Calculated properties

adsorbed Al(CH3)3 on RhAl(110) (mixed Al/Rh termination, Al precoverage 15.8 nm⁻²), slab area 1.01 × 10⁻¹⁴ cm² per cell | rev-vdW-DF2 | change in surface work function after adsorption: -0.07 eV | maximum harmonic vibrational wavenumber of the adsorbate: 3016 cm^-1
AlH(CH3)2 on θ-CuAl2(001), Al-terminated, precovered with hfac at 2.2 nm⁻², 1.83 nm² cell, hfac: hexafluoroacetylacetonate | rev-vdW-DF2 (remark: the layer rearranges into a lower form than its reference; the search may have missed a lower arrangement of the layer) | change in surface work function after adsorption: -0.13 eV | maximum harmonic vibrational wavenumber of the adsorbate: 3040 cm^-1